formula & symmetry & case & method & net moment [μB per atom] \\
\hline
LaRu2FeO6 & R3, #146 & +2.4% biaxial strain in (0001), no Poisson relaxation & HSE06 & 0.70 \\
Sr2NiO2Br2 & I4/mmm, #139 & magnetic ordering: ferromagnetic & LDA & 0.10 \\
Zr2PdMn3Al2 & P3m1, #156 & - & SOGGA & 0.95 \\
ScMn2Ga4 & I4/mmm, #139 & - & r2SCAN+rVV10 & 0.77 \\